| Formula | Symmetry | Theory | Drude plasma frequency [eV] | vF,rms [×10⁵ m/s] | Figure of merit ρ0λ [×10⁻¹⁶ Ω m²] | Lowest plasma frequency ωp [eV] | Highest plasma frequency ωp in any direction [eV] | Electrical resistivity times electron mean free path (ρ·λ) for transport along the best axis [×10⁻¹⁶ Ω m²] |
|---|---|---|---|---|---|---|---|---|
| tetragonal LaTiAsO | P4/nmm | DFT-r2SCAN | 2.88 | 3.42 | 20.7 | 0.36 | 3.52 | 13.9 |